Calculated properties

Co substituting for Sc at the Σ3 (112)[1-10] symmetric tilt grain boundary in L12 Al3Sc, substituting on the most open Sc site, one solute atom per 1.64 nm² by DFT-r2SCAN (remark: not checked against measurements) → segregation energy relative to a substitutional site in bulk Al<sub>3</sub>Sc (negative = favorable segregation) -0.84 eV
Sc on the Al site at the coincidence interface between Al<sub>3</sub>Sc(111) and O-terminated α-quartz SiO<sub>2</sub>(0001), substituting for Al 0.5 Å from the interface plane, one antisite atom per 0.87 nm², matched at 3:4 surface cells, rotated by 30°, SiO2 strained by 1.7% and 1.7% by DFT-r2SCAN (remark: not checked against measurements; an idealized interface, with no sites tried inside the SiO2; the partner has distorted; a lower structure may exist) → segregation energy relative to a substitutional site in bulk Al<sub>3</sub>Sc (negative = favorable segregation) -1.50 eV
substitutional Si on Sc sites at the Al<sub>3</sub>Sc(111)/TaN(0001) interface (WC-type TaN, N-terminated), one solute atom per 0.87 nm², matched at 1:4 surface cells, rotated by 0°, TaN strained by -1.6% and -1.6% by RPBE (remark: not checked against measurements; an idealized interface, with no sites tried inside the TaN) → solute binding energy at the most stable site relative to a substitutional site in bulk Al<sub>3</sub>Sc, negative if bound -0.61 eV
Cu substituting for Sc at the coincidence interface of Al3Sc(111) with N-terminated TiN(111), substituting on the most compressed Sc site, one solute atom per 0.87 nm², matched at 1:4 surface cells, rotated by 0°, TiN strained by -3.4% and -3.4% by DFT-r2SCAN (remark: not checked against measurements; an idealized interface, with no sites tried inside the TiN) → segregation energy relative to a substitutional site in bulk Al<sub>3</sub>Sc (negative = favorable segregation) -0.40 eV
P-for-Al substitution at the coincidence-type interphase boundary between (111)-oriented Al<sub>3</sub>Sc and (0001)-oriented Ru, one solute atom per 0.87 nm², matched at 3:13 surface cells, rotated by 16.1°, Ru strained by 2.7% and 2.7% by DFT-r2SCAN (remark: not checked against measurements; an idealized interface, with no sites tried inside the Ru) → solute binding energy at the most stable site relative to a substitutional site in bulk Al<sub>3</sub>Sc, negative if bound -0.88 eV
P-for-Al substitution at the coincidence-type interphase boundary between (111)-oriented Al<sub>3</sub>Sc and (0001)-oriented Ti, substituting for Al 3.6 Å from the interface plane, one solute atom per 0.87 nm², matched at 1:4 surface cells, rotated by 0°, Ti strained by -1.6% and -1.6% by DFT-r2SCAN (remark: not checked against measurements; an idealized interface, with no sites tried inside the Ti; a lower structure may exist; a lower, rearranged form isn't counted) → segregation energy relative to a substitutional site in bulk Al<sub>3</sub>Sc (negative = favorable segregation) -0.24 eV